Compound	Symmetry	Case	Theory	Result
VNiP(110) surface	No. 216	7.6 Å thin film	PBEsol	average distance from each atom to its closest neighbor 2.273 Å; z_max − z_min of the slab's atomic positions 5.730 Å; min. internuclear distance 2.205 Å
rock-salt CsCl	Fm-3m	(001) surface, 10.3 Å film	PBEsol	average distance from each atom to its closest neighbor 3.421 Å; z_max − z_min of the slab's atomic positions 6.846 Å; min. internuclear distance 3.419 Å
SC16 GaAs	Pa-3	(110) surface, 12.2 Å film	LDA	average distance from each atom to its closest neighbor 2.417 Å; z_max − z_min of the slab's atomic positions 12.11 Å; min. internuclear distance 2.369 Å
Li2BiNbO6	R-3	(11-20) surface, 5.3 Å film	PBE	average distance from each atom to its closest neighbor 1.952 Å; z_max − z_min of the slab's atomic positions 4.761 Å; min. internuclear distance 1.767 Å
PtPdSi₂(001) surface	No. 11	12.1 Å thin film	PBE	average distance from each atom to its closest neighbor 2.440 Å; z_max − z_min of the slab's atomic positions 11.02 Å; min. internuclear distance 2.408 Å
Zr₂CN(101̄0) surface	No. 166	3.8 Å thin film	PBEsol	average distance from each atom to its closest neighbor 2.135 Å; z_max − z_min of the slab's atomic positions 2.282 Å; min. internuclear distance 2.106 Å
NbN (niobium mononitride)	-	(101̄0) thin film, approx. thickness 8 Å, Ta instead of the outermost Nb	PBE	average distance from each atom to its closest neighbor 2.148 Å; out-of-plane distance between the outermost atoms 6.447 Å; dNN between a substituted site and the rest of the film 2.115 Å
hexagonal close-packed titanium(0001) surface	-	7.0 Å thin film	PBE	average distance from each atom to its closest neighbor 2.795 Å; z_max − z_min of the slab's atomic positions 4.440 Å; min. internuclear distance 2.795 Å